Mg2CoZn2Ag [C2/m, #12] by PET-OMat-S (machine-learned potential) => polycrystalline shear modulus in the Voigt-Reuss-Hill approximation 39.06 GPa, modulus of elasticity (Hill average) 100.4 GPa, VRH Poisson's ratio 0.285, speed of sound (longitudinal, polycrystalline) 4.695 km s⁻¹, v_t (polycrystal) 2.575 km s⁻¹, Debye temperature from elastic constants 337.3 K
AuInSb [R-3m, #166] by MACE-MPA-0 (machine-learned potential) => polycrystalline shear modulus in the Voigt-Reuss-Hill approximation 7.40 GPa, modulus of elasticity (Hill average) 21.35 GPa, elastic stiffness c11 69.25 GPa, elastic stiffness c12 57.43 GPa, elastic stiffness c13 59.19 GPa, elastic stiffness c33 74.24 GPa
Sc3GaN4 [Cmmm, #65] by PET-OMAD-S (machine-learned potential) => polycrystalline shear modulus in the Voigt-Reuss-Hill approximation 133.3 GPa, modulus of elasticity (Hill average) 327.3 GPa, VRH Poisson's ratio 0.228, speed of sound (longitudinal, polycrystalline) 8.666 km s⁻¹, v_t (polycrystal) 5.145 km s⁻¹, Debye temperature from elastic constants 768.7 K
HfV2C2 [R-3m, #166] by SevenNet-l3i5 (machine-learned potential) => polycrystalline shear modulus in the Voigt-Reuss-Hill approximation 101.2 GPa, modulus of elasticity (Hill average) 253.7 GPa, elastic stiffness c11 388.5 GPa, elastic stiffness c12 133.4 GPa, elastic stiffness c13 86.92 GPa, elastic stiffness c33 224.5 GPa